Simulation summary

Formula & Space group & Functional & Magnetic moment [μB/atom] \\
\hline
CaSc5Al3 intermetallic & P63/mcm, hexagonal & r2SCAN & 0.2 \\
rubidium silver protactinium telluride (RbAgPaTe3) & Cmcm, orthorhombic & r²SCAN+rVV10 & 0.0 \\
lead neptunium fluoride (PbNpF6) & Fm-3m, cubic & r2SCAN & 0.4 \\
Na5NpTe4 & Immm & r²SCAN+rVV10 & 0.0 \\
magnesium manganese germanide (MgMnGe) & Pnma, orthorhombic & r2SCAN & 0.0 \\
Li2CdCoF6 & R3 & r²SCAN+U & 0.3 \\
CsNa2PuCl6 & R3 & r²SCAN+rVV10 & 0.5 \\
Ca2Fe2O5 & Ima2 & r²SCAN+U & 0.0 \\
HfZrMnRu & P4mm & r2SCAN & 0.5 \\
Ni15RhAl4 intermetallic & P4/mmm, tetragonal & r2SCAN & 0.4 \\
Fe10O11F9 & P1, triclinic & r²SCAN+U & 0.0 \\
W8Fe intermetallic & I4/mmm, tetragonal & r2SCAN & 0.0 \\